Mg2AgO6I (R3) / EV93 / calculated smallest direct gap 1.067 eV
La4SnSbTe2 (#10) / GGA-PBEsol / density of states within about 0.2 eV of the Fermi level 0.355 states/eV per atom / shear modulus (Hill average) 29.75 GPa / Young's modulus (Hill average) 75.87 GPa / Poisson's ratio (Hill average) 0.275 / longitudinal speed of sound in a polycrystal 3.833 km/s / transverse speed of sound in a polycrystal 2.135 km/s